Relaxed structures from a DFT study of Mn on W's site beside O on Se's site in free-standing monolayer 2H-WSe2

They can include metastable forms and reference structures, such as a clean host or a free molecule. Learned potentials proposed many of the starting structures, and made any amorphous part.

A slab (MnOSe71W35, charge -1, net moment 2 μB), relaxed in rev-vdW-DF2:
108
Lattice="19.8263 0 0 -9.9132 17.1701 0 0 0 19" pbc="T T F"
Se 0 1.912 7.681
Se 3.294 1.925 7.894
Se 6.602 1.908 7.945
Se 13.224 1.908 7.945
Se 16.533 1.925 7.895
Se -1.66 4.769 7.884
Se 1.66 4.768 7.884
Se 4.962 4.772 7.932
Se 14.864 4.773 7.932
Se -3.307 7.632 7.935
Se 0 7.645 7.913
Se 3.307 7.632 7.935
Se -4.962 10.496 7.949
Se -1.655 10.499 7.941
Se 1.655 10.499 7.941
Se 4.962 10.496 7.949
Se 9.913 13.323 7.915
Se -6.617 13.364 7.923
Se -3.309 13.357 7.948
Se 0 13.358 7.944
Se 3.309 13.357 7.948
Se 6.617 13.364 7.924
Se -4.955 16.208 7.9
Se -1.654 16.219 7.947
Se 1.654 16.219 7.948
Se 4.955 16.208 7.901
Se 9.913 1.909 7.955
Se 8.261 4.767 7.958
Se 11.565 4.767 7.958
Se 6.609 7.631 7.954
Se 9.913 7.628 7.96
Se 13.217 7.631 7.954
Se 8.257 10.486 7.955
Se 11.569 10.486 7.955
Se -8.356 16.265 7.984
Se 8.356 16.264 7.984
Mn -0.001 0.256 9.476
W -1.551 2.828 9.508
W 1.552 2.827 9.507
W 3.323 0.011 9.569
W 9.913 0.001 9.63
W 16.504 0.011 9.569
W 4.927 2.866 9.605
W 8.253 2.857 9.633
W 11.574 2.857 9.633
W 14.899 2.866 9.605
W -3.293 5.709 9.6
W 0 5.714 9.564
W 3.292 5.709 9.6
W 6.6 5.72 9.63
W 9.913 5.72 9.64
W 13.226 5.72 9.63
W -4.951 8.583 9.628
W -1.648 8.58 9.61
W 1.648 8.58 9.61
W 4.951 8.583 9.628
W 8.258 8.581 9.638
W 11.569 8.581 9.637
W -3.307 11.446 9.624
W 0 11.448 9.622
W 3.307 11.446 9.625
W 9.913 11.446 9.628
W -6.607 11.466 9.627
W 6.607 11.466 9.627
W -4.975 14.326 9.613
W -1.653 14.311 9.625
W 1.653 14.311 9.625
W 4.974 14.326 9.613
W 8.292 14.27 9.602
W 11.535 14.269 9.601
W -3.327 17.161 9.616
W 3.327 17.161 9.616
O -0.001 1.953 10.524
Se -8.412 16.35 11.129
Se 8.411 16.35 11.131
Se 3.198 1.915 11.237
Se 16.629 1.915 11.237
Se -1.608 4.698 11.241
Se 1.608 4.697 11.24
Se 6.571 1.904 11.294
Se 9.913 1.905 11.311
Se 13.255 1.904 11.294
Se 4.93 4.759 11.294
Se 8.251 4.764 11.313
Se 11.576 4.764 11.313
Se 14.897 4.759 11.294
Se -3.288 7.61 11.292
Se 0 7.601 11.277
Se 3.288 7.609 11.293
Se 6.598 7.627 11.312
Se 9.913 7.631 11.319
Se 13.229 7.627 11.312
Se -4.958 10.498 11.306
Se -1.651 10.485 11.298
Se 1.651 10.485 11.298
Se 4.958 10.498 11.306
Se 8.256 10.498 11.309
Se 11.57 10.498 11.309
Se -6.628 13.389 11.306
Se -3.319 13.364 11.295
Se 0 13.355 11.305
Se 3.319 13.364 11.295
Se 6.628 13.389 11.306
Se 9.914 13.355 11.311
Se -4.998 16.228 11.299
Se -1.667 16.22 11.301
Se 1.667 16.22 11.301
Se 4.998 16.229 11.299

A slab (MnOSe161W80, charge -1, net moment 2 μB), relaxed in r2SCAN+rVV10:
243
Lattice="29.6926 0 0 -14.8463 25.7145 0 0 0 19" pbc="T T F"
Se 0 2.043 7.636
Se 3.263 1.913 7.914
Se 26.43 1.912 7.914
Se -1.672 4.816 7.883
Se 1.672 4.817 7.882
Se 0 7.668 7.928
Se 14.846 21.849 7.949
Se -13.244 24.746 7.946
Se -9.896 24.746 7.938
Se 9.896 24.746 7.938
Se 13.244 24.746 7.946
Se 6.582 1.906 7.972
Se 9.89 1.906 8.008
Se 13.195 1.905 8.024
Se 16.498 1.905 8.024
Se 19.803 1.906 8.008
Se 23.111 1.906 7.972
Se 4.953 4.769 7.954
Se 8.247 4.761 8
Se 11.546 4.76 8.023
Se 14.846 4.76 8.031
Se 18.147 4.76 8.023
Se 21.446 4.761 8
Se 24.74 4.769 7.954
Se -3.308 7.646 7.958
Se 3.308 7.646 7.958
Se 6.602 7.625 7.996
Se 9.898 7.617 8.02
Se 13.197 7.615 8.033
Se 16.496 7.615 8.033
Se 19.794 7.617 8.02
Se 23.091 7.625 7.996
Se -4.954 10.489 7.999
Se -1.654 10.504 7.979
Se 1.654 10.504 7.979
Se 4.954 10.489 7.999
Se 8.25 10.477 8.018
Se 11.548 10.471 8.032
Se 14.846 10.469 8.036
Se 18.145 10.471 8.032
Se 21.442 10.477 8.018
Se -6.6 13.338 8.017
Se -3.302 13.348 8.007
Se 3.302 13.348 8.007
Se 6.601 13.338 8.017
Se 9.897 13.328 8.026
Se 13.196 13.324 8.032
Se 16.496 13.324 8.032
Se 19.795 13.328 8.026
Se 0 13.353 8.001
Se -8.247 16.187 8.019
Se -4.949 16.196 8.017
Se -1.65 16.202 8.015
Se 1.65 16.202 8.015
Se 4.949 16.196 8.017
Se 8.247 16.187 8.019
Se 11.544 16.178 8.019
Se 14.846 16.175 8.019
Se 18.149 16.178 8.019
Se -9.896 19.037 8.003
Se -6.597 19.046 8.012
Se 6.597 19.046 8.012
Se 9.896 19.037 8.003
Se 13.191 19.023 8
Se 16.501 19.023 7.999
Se -3.299 19.052 8.018
Se 0 19.055 8.02
Se 3.299 19.053 8.018
Se -11.547 21.887 7.96
Se -8.248 21.896 7.992
Se -4.948 21.905 8.009
Se -1.65 21.909 8.02
Se 1.65 21.909 8.02
Se 4.948 21.905 8.009
Se 8.248 21.896 7.993
Se 11.548 21.887 7.96
Se -6.602 24.761 7.993
Se -3.301 24.764 8.015
Se 0 24.765 8.023
Se 3.301 24.764 8.015
Se 6.602 24.761 7.993
Mn 0 0.088 9.498
W -1.518 2.882 9.48
W 1.518 2.882 9.479
W 6.569 -0.001 9.633
W 23.124 -0.001 9.633
W 4.901 2.86 9.607
W 24.792 2.861 9.607
W -3.293 5.724 9.602
W 0 5.737 9.552
W 3.293 5.724 9.602
W 6.581 5.71 9.648
W 23.111 5.711 9.648
W -1.647 8.582 9.621
W 1.647 8.582 9.621
W 13.222 22.803 9.612
W 16.471 22.802 9.612
W -9.914 22.863 9.633
W 9.915 22.863 9.633
W -11.563 25.696 9.573
W 11.563 25.696 9.573
W 9.883 0.001 9.669
W 13.192 0 9.685
W 16.5 0 9.685
W 19.809 0.001 9.669
W 8.221 2.852 9.657
W 11.535 2.853 9.683
W 14.846 2.854 9.691
W 18.158 2.853 9.683
W 21.472 2.852 9.657
W 9.887 5.709 9.679
W 13.193 5.708 9.694
W 16.5 5.708 9.694
W 19.806 5.709 9.679
W -4.941 8.575 9.651
W 4.941 8.575 9.651
W 8.24 8.568 9.677
W 11.542 8.565 9.694
W 14.846 8.565 9.7
W 18.15 8.565 9.694
W 21.452 8.568 9.677
W -6.595 11.429 9.677
W -3.298 11.436 9.66
W 0 11.439 9.651
W 3.298 11.436 9.66
W 6.595 11.429 9.677
W 9.894 11.424 9.691
W 13.195 11.422 9.699
W 16.497 11.422 9.699
W 19.799 11.424 9.691
W -8.246 14.285 9.687
W -4.948 14.29 9.679
W -1.649 14.293 9.673
W 1.649 14.293 9.673
W 4.948 14.29 9.679
W 8.246 14.285 9.687
W 11.545 14.28 9.692
W 14.846 14.279 9.693
W 18.148 14.28 9.692
W -9.897 17.141 9.68
W -6.598 17.145 9.682
W -3.3 17.148 9.682
W 0 17.149 9.682
W 3.3 17.148 9.682
W 6.598 17.145 9.681
W 9.897 17.142 9.68
W 13.195 17.132 9.678
W 16.498 17.132 9.678
W -11.545 20.004 9.656
W -8.253 19.999 9.667
W -4.952 20.004 9.678
W -1.651 20.005 9.684
W 1.651 20.005 9.684
W 4.952 20.004 9.678
W 8.253 19.999 9.667
W 11.545 20.004 9.656
W 14.846 19.985 9.652
W -6.608 22.859 9.661
W -3.305 22.86 9.68
W 0 22.86 9.686
W 3.305 22.86 9.68
W 6.608 22.859 9.661
O 0 2.077 10.496
Se 3.144 1.913 11.2
Se 26.549 1.913 11.2
Se -1.604 4.726 11.218
Se 1.604 4.726 11.218
Se -13.296 24.833 11.179
Se 13.296 24.834 11.18
Se 6.53 1.905 11.294
Se 9.864 1.903 11.333
Se 19.828 1.903 11.333
Se 23.163 1.905 11.294
Se 4.904 4.746 11.285
Se 24.789 4.746 11.285
Se 8.216 4.752 11.325
Se 11.531 4.755 11.35
Se 18.162 4.755 11.35
Se 21.477 4.752 11.325
Se -3.277 7.605 11.291
Se 0 7.6 11.265
Se 3.277 7.605 11.291
Se 6.575 7.607 11.323
Se 9.881 7.61 11.348
Se 19.811 7.61 11.348
Se 23.118 7.607 11.323
Se -4.937 10.469 11.328
Se -1.644 10.467 11.309
Se 1.644 10.467 11.309
Se 4.937 10.469 11.328
Se 8.236 10.469 11.346
Se 21.457 10.469 11.346
Se -6.593 13.331 11.346
Se -3.295 13.331 11.336
Se 0 13.33 11.331
Se 3.295 13.331 11.336
Se 6.593 13.331 11.346
Se -8.248 16.194 11.348
Se -4.949 16.193 11.346
Se -1.65 16.192 11.344
Se 1.65 16.192 11.344
Se 4.949 16.193 11.346
Se 8.248 16.194 11.348
Se 11.545 16.192 11.348
Se 14.846 16.192 11.348
Se 18.148 16.192 11.348
Se -9.906 19.059 11.333
Se -6.607 19.056 11.34
Se -3.304 19.054 11.346
Se 0 19.052 11.348
Se 3.304 19.054 11.346
Se 6.607 19.056 11.34
Se 9.906 19.059 11.333
Se 13.195 19.051 11.325
Se 16.498 19.051 11.326
Se -11.567 21.927 11.307
Se -8.273 21.919 11.315
Se -4.965 21.913 11.337
Se -1.655 21.91 11.348
Se 1.655 21.91 11.348
Se 4.965 21.913 11.338
Se 8.273 21.919 11.315
Se 11.567 21.927 11.307
Se 14.846 21.895 11.306
Se -9.95 24.777 11.286
Se -6.635 24.771 11.316
Se -3.317 24.766 11.342
Se 0 24.765 11.35
Se 3.317 24.766 11.342
Se 6.635 24.771 11.316
Se 9.95 24.777 11.286
Se 13.186 1.903 11.35
Se 16.506 1.903 11.35
Se 14.846 4.756 11.358
Se 13.191 7.611 11.361
Se 16.502 7.611 11.361
Se 11.54 10.47 11.359
Se 14.846 10.47 11.364
Se 18.153 10.47 11.359
Se 9.892 13.331 11.355
Se 13.195 13.331 11.359
Se 16.498 13.331 11.359
Se 19.801 13.331 11.355

A slab (MnOSe71W35, charge -2, net moment 3 μB), relaxed in rev-vdW-DF2:
108
Lattice="19.8263 0 0 -9.9132 17.1701 0 0 0 19" pbc="T T F"
Se -0.022 1.986 7.663
Se 3.255 1.909 7.927
Se 16.527 1.934 7.903
Se -1.674 4.795 7.895
Se 1.658 4.786 7.898
Se -3.309 7.643 7.949
Se -0.002 7.657 7.928
Se -6.598 13.34 7.934
Se 9.91 13.318 7.943
Se 6.621 13.362 7.946
Se -8.298 16.192 7.95
Se -4.952 16.2 7.926
Se 4.97 16.215 7.924
Se 6.588 1.904 7.962
Se 9.907 1.908 7.974
Se 13.223 1.911 7.963
Se 4.949 4.765 7.953
Se 8.253 4.763 7.979
Se 11.56 4.766 7.977
Se 14.861 4.778 7.951
Se 3.304 7.638 7.953
Se 6.603 7.626 7.975
Se 9.908 7.625 7.981
Se 13.215 7.63 7.974
Se -4.957 10.491 7.967
Se -1.651 10.504 7.958
Se 1.656 10.504 7.958
Se 4.962 10.498 7.97
Se 8.256 10.482 7.976
Se 11.568 10.481 7.974
Se -3.302 13.353 7.963
Se 0.004 13.361 7.961
Se 3.313 13.361 7.966
Se -1.652 16.217 7.965
Se 1.658 16.221 7.963
Se 8.343 16.244 7.966
Mn 0.152 0.12 9.516
W -1.581 2.86 9.515
W 1.491 2.852 9.517
W 9.914 -0.001 9.647
W 16.519 0.033 9.586
W 4.911 2.856 9.622
W 14.899 2.869 9.621
W -3.299 5.732 9.618
W -0.004 5.73 9.578
W 3.289 5.719 9.62
W 6.591 5.715 9.65
W 13.22 5.721 9.649
W -4.95 8.584 9.647
W -1.652 8.588 9.627
W 1.646 8.589 9.628
W 4.947 8.584 9.648
W -3.303 11.446 9.643
W 9.913 11.438 9.649
W -6.601 11.455 9.646
W 0.003 11.452 9.639
W 3.306 11.451 9.643
W 6.605 11.464 9.648
W 11.567 14.24 9.618
W -4.964 14.31 9.631
W -1.65 14.308 9.642
W 1.655 14.313 9.642
W 4.978 14.325 9.631
W 8.286 14.275 9.623
W -6.612 17.136 9.59
W -3.324 17.16 9.634
W 3.329 17.161 9.632
W 8.242 2.851 9.651
W 11.568 2.856 9.651
W 9.908 5.716 9.659
W 8.252 8.576 9.658
W 11.566 8.578 9.657
O -0.022 2.03 10.531
Se 3.156 1.904 11.236
Se -8.351 16.27 11.205
Se 8.394 16.33 11.186
Se 6.557 1.9 11.312
Se 9.908 1.903 11.328
Se 13.255 1.905 11.31
Se 16.631 1.925 11.256
Se -1.621 4.723 11.258
Se 1.601 4.715 11.26
Se 4.918 4.749 11.311
Se 8.243 4.758 11.331
Se 11.571 4.761 11.332
Se 14.894 4.763 11.31
Se -3.289 7.62 11.315
Se -0.003 7.61 11.293
Se 3.283 7.616 11.313
Se 6.591 7.623 11.331
Se 9.909 7.627 11.337
Se 13.227 7.626 11.331
Se -4.953 10.494 11.326
Se -1.647 10.489 11.316
Se 1.652 10.491 11.318
Se 4.956 10.499 11.325
Se 8.254 10.494 11.329
Se 11.571 10.493 11.329
Se 9.914 13.35 11.322
Se -6.61 13.366 11.331
Se -3.311 13.359 11.316
Se 0.004 13.358 11.322
Se 3.321 13.369 11.313
Se 6.629 13.387 11.324
Se -4.991 16.22 11.311
Se -1.664 16.218 11.318
Se 1.671 16.222 11.318
Se 5.008 16.237 11.308

A slab (MnOSe161W80, charge -2, net moment 3 μB), relaxed in r2SCAN+rVV10:
243
Lattice="29.6926 0 0 -14.8463 25.7145 0 0 0 19" pbc="T T F"
Se -0.03 2.009 7.651
Se 3.234 1.901 7.936
Se 26.395 1.94 7.899
Se -1.679 4.809 7.89
Se 1.655 4.796 7.893
Se -0.007 7.659 7.935
Se -11.52 21.871 7.95
Se -13.199 24.711 7.941
Se -9.88 24.734 7.939
Se 9.908 24.759 7.932
Se 6.571 1.898 7.974
Se 9.884 1.902 8.002
Se 13.191 1.904 8.015
Se 16.495 1.905 8.014
Se 19.799 1.907 8.001
Se 23.102 1.911 7.973
Se 4.939 4.757 7.959
Se 8.236 4.755 7.997
Se 11.539 4.757 8.014
Se 14.841 4.759 8.019
Se 18.143 4.761 8.014
Se 21.442 4.765 7.995
Se 24.732 4.782 7.957
Se -3.31 7.647 7.959
Se 3.297 7.634 7.963
Se 6.592 7.617 7.993
Se 9.89 7.614 8.012
Se 13.191 7.614 8.021
Se 16.492 7.616 8.021
Se 19.792 7.62 8.012
Se 23.089 7.631 7.993
Se -4.953 10.49 7.995
Se -1.654 10.502 7.979
Se 1.65 10.498 7.979
Se 4.948 10.483 7.995
Se 8.244 10.474 8.01
Se 11.542 10.471 8.019
Se 14.843 10.471 8.022
Se 18.143 10.473 8.02
Se 21.442 10.48 8.01
Se -6.597 13.337 8.009
Se -3.299 13.347 8
Se 3.301 13.345 8.001
Se 6.598 13.337 8.009
Se 9.895 13.33 8.015
Se 13.194 13.328 8.019
Se 16.495 13.327 8.019
Se 19.796 13.33 8.015
Se 0.001 13.35 7.996
Se -8.24 16.184 8.009
Se -4.943 16.193 8.008
Se -1.646 16.2 8.007
Se 1.653 16.2 8.006
Se 4.951 16.196 8.008
Se 8.248 16.192 8.01
Se 11.545 16.185 8.009
Se 14.847 16.182 8.01
Se 18.151 16.18 8.01
Se -9.885 19.031 7.997
Se -6.588 19.041 8.004
Se -3.292 19.049 8.009
Se 9.901 19.048 7.997
Se 13.195 19.035 7.995
Se 16.506 19.029 7.994
Se 0.004 19.053 8.01
Se 3.302 19.053 8.008
Se 6.6 19.05 8.002
Se -8.234 21.888 7.988
Se -4.94 21.901 8.001
Se -1.645 21.907 8.01
Se 1.653 21.909 8.009
Se 4.951 21.908 8
Se 8.254 21.906 7.988
Se 11.556 21.905 7.957
Se 14.851 21.867 7.958
Se -6.596 24.756 7.99
Se -3.299 24.761 8.007
Se 0.001 24.764 8.012
Se 3.302 24.764 8.006
Se 6.605 24.765 7.985
Se 13.256 24.775 7.954
Mn 0.093 0.025 9.514
W -1.585 2.875 9.488
W 1.469 2.869 9.495
W 26.385 0.045 9.57
W 4.893 2.851 9.612
W 24.779 2.873 9.608
W -3.295 5.734 9.606
W -0.008 5.73 9.562
W 3.282 5.714 9.608
W 6.573 5.704 9.647
W 23.1 5.72 9.647
W -4.943 8.58 9.649
W -1.652 8.584 9.624
W 1.64 8.579 9.624
W 4.934 8.569 9.649
W 0 11.439 9.649
W 14.853 19.991 9.648
W -9.896 22.848 9.633
W 13.217 22.822 9.613
W 16.517 22.78 9.613
W 9.921 22.873 9.628
W -11.542 25.666 9.582
W -8.268 25.704 9.635
W 8.279 25.709 9.629
W 13.193 -0.002 9.676
W 16.5 -0.001 9.675
W 19.808 0.001 9.661
W 8.215 2.846 9.654
W 11.531 2.851 9.674
W 14.843 2.853 9.68
W 18.152 2.854 9.673
W 21.461 2.858 9.653
W 9.88 5.706 9.671
W 13.187 5.708 9.682
W 16.494 5.71 9.682
W 19.8 5.712 9.671
W 8.234 8.565 9.669
W 11.537 8.565 9.681
W 14.841 8.566 9.686
W 18.145 8.568 9.682
W 21.447 8.573 9.67
W -6.596 11.431 9.67
W -3.298 11.438 9.657
W 3.295 11.434 9.657
W 6.591 11.428 9.669
W 9.89 11.425 9.679
W 13.191 11.424 9.684
W 16.494 11.424 9.685
W 19.797 11.427 9.68
W -8.243 14.284 9.677
W -4.944 14.289 9.672
W -1.647 14.293 9.667
W 1.65 14.293 9.666
W 4.948 14.29 9.671
W 8.245 14.287 9.676
W 11.543 14.284 9.679
W 14.845 14.282 9.68
W 18.148 14.281 9.68
W -9.889 17.136 9.671
W -6.591 17.141 9.673
W -3.294 17.146 9.674
W 0.004 17.148 9.673
W 3.302 17.148 9.673
W 6.599 17.148 9.672
W 9.898 17.147 9.67
W 13.195 17.138 9.668
W 16.501 17.135 9.669
W -11.53 19.997 9.652
W -8.24 19.991 9.662
W -4.943 19.999 9.67
W -1.645 20.003 9.675
W 1.654 20.005 9.674
W 4.954 20.006 9.668
W 8.254 20.005 9.659
W 11.548 20.017 9.651
W -6.596 22.852 9.657
W -3.299 22.856 9.671
W 0.003 22.859 9.675
W 3.306 22.86 9.67
W 6.607 22.864 9.653
W -4.958 25.711 9.663
O -0.025 2.041 10.481
Se 3.127 1.899 11.2
Se 26.511 1.932 11.223
Se -1.619 4.723 11.227
Se 1.591 4.716 11.231
Se -13.252 24.788 11.201
Se 13.305 24.865 11.177
Se 6.527 1.897 11.295
Se 9.864 1.9 11.327
Se 13.185 1.902 11.34
Se 16.502 1.903 11.34
Se 19.821 1.904 11.326
Se 23.149 1.907 11.29
Se 4.897 4.737 11.287
Se 8.212 4.748 11.32
Se 11.527 4.754 11.339
Se 14.841 4.756 11.345
Se 18.154 4.757 11.339
Se 21.467 4.757 11.321
Se 24.776 4.76 11.285
Se -3.282 7.611 11.296
Se -0.007 7.598 11.269
Se 3.27 7.599 11.292
Se 6.57 7.603 11.319
Se 9.877 7.609 11.337
Se 13.186 7.612 11.347
Se 16.496 7.614 11.347
Se 19.804 7.614 11.338
Se 23.111 7.615 11.32
Se -4.939 10.474 11.324
Se -1.645 10.47 11.308
Se 1.642 10.467 11.308
Se 4.934 10.467 11.322
Se 8.233 10.468 11.336
Se 11.537 10.471 11.345
Se 14.842 10.472 11.349
Se 18.148 10.473 11.346
Se 21.453 10.473 11.338
Se -6.591 13.332 11.338
Se -3.293 13.333 11.331
Se 0.002 13.332 11.326
Se 3.296 13.331 11.329
Se 6.593 13.332 11.336
Se 9.891 13.333 11.342
Se 13.193 13.333 11.345
Se 16.496 13.333 11.345
Se 19.8 13.332 11.344
Se -8.242 16.19 11.339
Se -4.943 16.192 11.338
Se -1.645 16.192 11.336
Se 1.653 16.193 11.336
Se 4.951 16.195 11.336
Se 8.249 16.198 11.336
Se 11.546 16.197 11.337
Se 14.847 16.195 11.336
Se 18.149 16.191 11.338
Se -9.894 19.048 11.327
Se -6.596 19.049 11.334
Se -3.296 19.05 11.338
Se 0.005 19.052 11.339
Se 3.307 19.055 11.336
Se 6.609 19.06 11.331
Se 9.909 19.066 11.323
Se 13.198 19.058 11.317
Se 16.503 19.051 11.319
Se -11.54 21.906 11.317
Se -8.256 21.907 11.313
Se -4.954 21.907 11.331
Se -1.649 21.908 11.338
Se 1.658 21.91 11.337
Se 4.967 21.915 11.328
Se 8.276 21.927 11.306
Se 11.571 21.941 11.305
Se 14.85 21.906 11.296
Se -9.928 24.76 11.293
Se -6.624 24.763 11.314
Se -3.311 24.763 11.334
Se 0.002 24.764 11.339
Se 3.316 24.766 11.332
Se 6.636 24.773 11.31
Se 9.959 24.789 11.283
